Calculated properties

[hybrid DFT (HSE06)] Co3PdNi4 (Pm), Rh substituting for Co (next to 6 Co, 5 Ni and 1 Pd), 1 in 12 (remark: doubtful: the cells may be in different spin or electronic states, so their differences needn't come from the stated change): density of states N(E) averaged over approximately EF ± 0.4 eV = 0.288 states/eV per atom, spin polarization around the Fermi energy = -26.98 %, total spin moment ms of the cell = 36.16 Bohr magnetons, maximum local spin moment = 2.204 Bohr magnetons
[r2SCAN+rVV10] tungsten telluride (#31): V/N = 26.3 Å³ per atom
[MACE-MPA-0 (machine-learned potential)] PdPt3Si4 (Pm): bulk modulus K = 179 GPa
[DFT (LDA)] Ge6SSe4Te (P3m1), neutral Te vacancy, 48-atom cell, from the pure elements (remark: doubtful: it includes the strain energy of another functional's geometry): formation enthalpy = 2.81 eV
[rev-vdW-DF2] MnNiZn3Cd3 (#38): magnetization M = 0.39 μB/atom
[hybrid DFT (HSE06)] ordered In0.2Al0.8P (#119): calculated widest DOS gap near the Fermi level EF = 2.221 eV, calculated energy separation between the highest filled and lowest empty states = 2.221 eV
[DFT (PBEsol)] LaRhPdSbAs, slab cut parallel to the (100) plane, roughly 9 angstroms thick, using the ordered phase's crystallographic axes, outermost rhodium atoms replaced by nickel: calculated energy band gap = 0.00 eV
[r2SCAN+rVV10] Li2HfBr6 (P-31m): calculated Eg (direct) = 3.823 eV
[LDA+U] TbRh2Ge2 (I4/mmm), (100) surface, 8.2 Å film: magnetization M = 1.23 μB/atom
[r2SCAN-L] SrCuBi (#129), La(Sr) defect, substituted fraction x = 1/8: density of states N(E) averaged over approximately EF ± 0.4 eV = 0.207 states/eV per atom
[mBEEF] RbCrSe2 (R-3m), (11-20) surface, 5.7 Å film: maximum local spin moment = 3.456 Bohr magnetons
[hybrid DFT (HSE06)] Mg4AlSn (#123), Hg(Al) defect, substituted fraction x = 1/4 (remark: doubtful: it includes the strain energy of another functional's geometry): substitution energy E_sub = -0.86 eV
[hybrid DFT (HSE06)] Ag3Br2Cl2 (1 1 0) (#2), thickness t = 9.2 Å: density of states N(E) averaged over approximately EF ± 0.2 eV = 0.240 states/eV per atom
[DFT (r2SCAN)] ordered Zr0.5Ti0.5N (10-10) (#164), thickness t = 6.3 Å: work function = 3.84 eV
[PBEsol+DMFT] LiBa2RuO6 (#225), Ag(Li) defect, substituted fraction x = 1/4: largest long-lived d-shell local moment in the paramagnetic state = 1.123 Bohr magnetons, largest equal-time local magnetic moment of any d shell = 1.930 Bohr magnetons
[DFT (PBEsol)] Fe3Co2Ni7 (#5): formation enthalpy = -0.06 eV per atom
[DFT (r2SCAN)] titanium sesquisulfide (#163), S(i) (q = 0) defect, supercell size: 40 atoms, chemical potential limit: Ti-rich (remark: doubtful: it includes the strain energy of another functional's geometry): formation enthalpy = 5.49 eV
[rev-vdW-DF2] Sb6Se4S2Te3 (P-1): formation enthalpy = -0.20 eV per atom
[rev-vdW-DF2+SOC] MnSbTe (P3m1), sheet, 1 layer: density of states N(E) averaged over approximately EF ± 0.2 eV = 0.556 states/eV per atom, maximum local spin moment = 2.933 Bohr magnetons, largest absolute orbital contribution to an atom's magnetic moment = 0.053 Bohr magnetons
[DFT (PBEsol)] Mg2Si (P4/nmm), neutral Mg-on-Si antisite, 24-atom cell (remark: doubtful): density of states N(E) averaged over approximately EF ± 0.4 eV = 0.338 states/eV per atom
[DFT (r2SCAN)] FeCo3Si4 (#146), Ge(Si) defect (next to 6 Co, 1 Fe and 6 Si), substituted fraction x = 1/16 (remark: doubtful): total spin moment ms of the cell = 6.258 Bohr magnetons
[DFT (r2SCAN)] MoCo3Si5 (#119), Mo(Si) (q = 0) defect (site 3 of 3), relative to the pure elements, supercell of 36 atoms: formation enthalpy = 1.31 eV
[DFT (r2SCAN)] TiV3B4 (#8): density of states N(E) averaged over approximately EF ± 0.4 eV = 0.334 states/eV per atom, ΔE_mix vs. Cmcm VB and Cmcm TiB = 5.605 meV atom⁻¹
[hybrid DFT (HSE06)] Cs2AuH5 (1 0 0) (#107), thickness t = 6.2 Å: electron affinity (EA) = 1.03 eV